LaAlF6 [Fm-3m]
functional: DFT-HSE06
calculated direct band gap: 9.277 eV

Li2ZnSi (lithium zinc silicide) [F-43m, No. 216]
functional: CAM-B3LYP
calculated direct band gap: 4.005 eV

C14H16Sb2S6 [P-1], at 4 GPa
functional: r2SCAN+D3(BJ)
remark: doubtful
calculated direct band gap: 0.656 eV

Cs6TaNbSe8 (cesium tantalum niobium selenide) [P-43m, No. 215]
functional: DFT-r2SCAN
calculated direct band gap: 2.420 eV